Simulation summary

## NiCo$_3$Te$_8$ in R-3m, No. 166
r²SCAN+rVV10 results
Ni 3d PDOS per atom integrated over occupied states: 8.8
occupied Ni 3d band center relative to the Fermi level: -2.52 eV
Co 3d PDOS per atom integrated over occupied states: 8.0
occupied Co 3d band center relative to the Fermi level: -1.69 eV
Te 5s PDOS per atom integrated over occupied states: 1.9
occupied Te 5s band center relative to the Fermi level: -11.51 eV

## C$_{11}$H$_{19}$N$_4$O$_4$P in P-1, No. 2
r²SCAN+rVV10 results
C 2p PDOS per atom integrated over occupied states: 2.8
carbon 2p band centre (filled states only, valence band top at zero): -4.66 eV
H 1s PDOS per atom integrated over occupied states: 0.6
hydrogen 1s band centre (filled states only, valence band top at zero): -5.35 eV
P 3p PDOS per atom integrated over occupied states: 1.1
phosphorus 3p band centre (filled states only, valence band top at zero): -5.73 eV

## Mg2AgGe in P4/mmm
r²SCAN results
Ag 4d PDOS per atom integrated over occupied states: 9.9
occupied Ag 4d band center relative to the Fermi level: -5.54 eV
Ge 4s PDOS per atom integrated over occupied states: 1.8
occupied Ge 4s band center relative to the Fermi level: -8.34 eV
Ge 4p PDOS per atom integrated over occupied states: 3.6
occupied Ge 4p band center relative to the Fermi level: -3.07 eV

## K3La3HfS8 in R-3m
r²SCAN+rVV10 results
K 3p PDOS per atom integrated over occupied states: 6.0
potassium 3p band centre (filled states only, valence band top at zero): -12.47 eV
La 5d PDOS per atom integrated over occupied states: 1.7
La 4f PDOS per atom integrated over occupied states: 0.2
lanthanum 4f band centre (filled states only, valence band top at zero): -0.72 eV
Hf 5d PDOS per atom integrated over occupied states: 2.5

## Mn$_2$Se$_3$ in R-3m, No. 166
r²SCAN+rVV10 results
Mn 3d PDOS per atom integrated over occupied states: 5.3
occupied Mn 3d band center relative to the Fermi level: -3.65 eV
Se 4p PDOS per atom integrated over occupied states: 4.7
occupied Se 4p band center relative to the Fermi level: -3.29 eV

## ordered Sr$_{0.5}$Ca$_{0.5}$Ag$_5$ in Pmmm, No. 47
r²SCAN results
Ag 4d PDOS per atom integrated over occupied states: 9.9
occupied Ag 4d band center relative to the Fermi level: -4.91 eV

## K$_3$CePa$_3$Se$_8$ in R-3m, No. 166
r²SCAN+rVV10 results
Pa 5f PDOS per atom integrated over occupied states: 1.9
occupied Pa 5f band center relative to the Fermi level: -0.97 eV
Se 4p PDOS per atom integrated over occupied states: 4.6
occupied Se 4p band center relative to the Fermi level: -3.60 eV

## LaIrSn in P-62m, No. 189
r²SCAN results
La 5d PDOS per atom integrated over occupied states: 2.2
occupied La 5d band center relative to the Fermi level: -2.59 eV
La 4f PDOS per atom integrated over occupied states: 0.2
occupied La 4f band center relative to the Fermi level: -1.74 eV
Ir 5d PDOS per atom integrated over occupied states: 8.1
occupied Ir 5d band center relative to the Fermi level: -2.34 eV